1. GaInCu2O4 (space group P2/m): DFT-PBEsol G_VRH 47.18 GPa, Young's modulus E in the Hill approximation 127.9 GPa, Hill-averaged Poisson ratio 0.356, polycrystalline longitudinal sound velocity 5.764 km/s, S-wave velocity of the polycrystalline material 2.726 km/s
2. AlNi5 (space group Cmmm), uniaxially strained by -4.5% along [001], zero transverse strain: DFT-r2SCAN DOS within ~0.2 eV of E_F 0.740 states/eV per atom, spin polarisation of the electronic states near the Fermi level -49.87 %, highest spin magnetic moment among all atomic sites 0.486 μ_B, strain energy 20.15 meV/atom, uniaxial tensile stress (negative in compression) -13.66 GPa
3. Ba2Co2Zn (space group R-3m): DFT-r2SCAN volume 29.1 Å3/atom
4. Al5Rh4Ru (space group P4/mmm): DFT-r2SCAN length of lattice vector a 2.981 Å, c-axis length 14.86 Å, crystallographic density D_x 8.146 g/cm3, average nearest-neighbour interatomic distance 2.556 Å
5. In3AgSb2Te2 (space group P-4m2): optB88-vdW G_VRH 13.51 GPa, Young's modulus E in the Hill approximation 36.04 GPa, elastic constant C11 58.24 GPa, elastic constant C12 20.42 GPa, elastic constant C13 30.03 GPa, elastic constant C33 47.58 GPa
6. CuNb8 (space group I4/mmm): GFN1-xTB (tight binding) (remark: without LO-TO splitting) ω_max(Γ) 178 cm^-1
7. Al2Ga2N3P (space group P3m1): DFT-PBEsol (remark: doubtful) ab-plane electron-phonon resistivity at 300 K 32.93 uOhm cm, ρ_ph(300 K) along c 40.20 uOhm cm, dimensionless electron–phonon coupling λ_el-ph 0.161, electron MFP at 300 K 33.71 nm
8. AgW5 (space group Cmmm), biaxial ε_∥ = -1%, (001) plane: DFT-PBEsol (remark: without LO-TO splitting) ω_max(Γ) 206 cm^-1